First-principles data

At the r2SCAN+rVV10 on rescaled r2SCAN geometries level, the V_Ni–P complex in NiSi (Pnma) (5 Ni and 3 Si neighbouring P, after migration of one Si from its own sublattice to that of Ni) (remark: not checked against measurements) shows a vacancy trapping energy of interstitial phosphorus neglecting zero-point energy (positive when trapping is favorable) of 2.02 eV and a P–vacancy binding energy (relative to interstitial P, positive for attraction, with r2SCAN ZPE correction) of 2.03 eV. According to r2SCAN+rVV10 on rescaled r2SCAN geometries, P trapped at a vacancy in Rh (Fm-3m) (P next to 12 Rh) (remark: not checked against measurements) has a vacancy trapping energy of interstitial phosphorus neglecting zero-point energy (positive when trapping is favorable) of 3.20 eV. At the PBEsol on rescaled r2SCAN geometries level, P trapped at a vacancy in Mo (Im-3m) (P next to 14 Mo) (remark: not checked against measurements) shows a vacancy trapping energy of interstitial phosphorus neglecting zero-point energy (positive when trapping is favorable) of 7.09 eV and a P–vacancy binding energy (relative to interstitial P, positive for attraction, with r2SCAN ZPE correction) of 7.15 eV. According to r2SCAN+rVV10 on rescaled r2SCAN geometries, P at a vacancy trap site in Cu (Fm$\bar{3}$m) (P coordinated by 12 Cu) (remark: not checked against measurements) has a vacancy trapping energy of interstitial phosphorus neglecting zero-point energy (positive when trapping is favorable) of 3.75 eV and a P–vacancy binding energy (relative to interstitial P, positive for attraction, with r2SCAN ZPE correction) of 3.78 eV. According to RPBE on rescaled r2SCAN geometries, the V_Al–P complex in AlIr (Pm$\bar{3}$m) (P coordination: 8 Ir + 6 Al) (remark: not checked against measurements; the real crystal is probably full of vacancies, unlike this ideal one; the small cell strains the interstitial, raising its energy) has a vacancy trapping energy of interstitial phosphorus neglecting zero-point energy (positive when trapping is favorable) of 4.00 eV and a P–vacancy binding energy (relative to interstitial P, positive for attraction, with r2SCAN ZPE correction) of 4.06 eV.